{"compound": "Zr₃Si₂", "space_group": "#127", "method": "DFT (r2SCAN)", "bulk elastic modulus [GPa]": 138}
{"compound": "Y₆PdZn₅", "space_group": "#71", "method": "DFT (r2SCAN)", "bulk elastic modulus [GPa]": 70}
{"compound": "Ti₂PdSi₂", "space_group": "#127", "method": "DFT (r2SCAN)", "bulk elastic modulus [GPa]": 168}
{"compound": "BaCaGaGeN", "space_group": "#11", "method": "DFT (r2SCAN)", "bulk elastic modulus [GPa]": 45}
{"compound": "Ag7SbSe6", "space_group": "R3", "method": "DFT (r2SCAN)", "bulk elastic modulus [GPa]": 54}
{"compound": "V₂Pt₃Zn", "space_group": "#123", "method": "DFT (r2SCAN)", "bulk elastic modulus [GPa]": 205}
{"compound": "LaCu₆P₂", "space_group": "#123", "method": "DFT (r2SCAN)", "bulk elastic modulus [GPa]": 114}
{"compound": "SrSnSe₂", "space_group": "#123", "method": "r²SCAN+rVV10", "bulk elastic modulus [GPa]": 51}
{"compound": "Na₂NpGeO₆", "space_group": "#84", "method": "DFT (r2SCAN)", "bulk elastic modulus [GPa]": 67}
{"compound": "Hf₃MnN", "space_group": "#63", "method": "DFT (r2SCAN)", "bulk elastic modulus [GPa]": 136}
{"compound": "Cs₃Re₄O₄(PO₄)₃", "space_group": "#215", "method": "DFT (r2SCAN)", "bulk elastic modulus [GPa]": 66}
{"compound": "MgRuCuZn", "space_group": "#47", "method": "DFT (r2SCAN)", "bulk elastic modulus [GPa]": 137}